Simulation summary

[r²SCAN] (331)-oriented cubic Al2NiFe surface [#225]: surface energy per unit area = 2.16 J m⁻²
[r²SCAN] rhombohedral Sn5P6O24 [#146]: crystallographic density Dx = 4.11 g/cm3, E_hull (compound itself excluded from the hull) = -3 meV/atom, cohesive energy Ec = 5.17 eV per atom
[r²SCAN] cubic AlTiAu2 [#225], elements: metals: lowest E_f (antisite pair) = 0.58 eV
[r²SCAN] cubic Lu4Ge3 [#220]: net magnetic moment μ = 0.00 μ_B/atom
[G0W0 with spin-orbit coupling] tetragonal BiBaTlTeO6 [#129]: computed band gap = 2.82 eV
[r2SCAN+U] double perovskite WMnCa2O6: average volume per atom = 12.0 A^3/atom
[r2SCAN+U+rVV10] monoclinic Ni3Se4O15 [#15] (remark: the magnetic order is undecided): net magnetic moment μ = 0.00 μ_B/atom
[r²SCAN] Tb2MnSe4 [Pnma]: shear modulus = 23 GPa, Young's modulus of elasticity = 60 GPa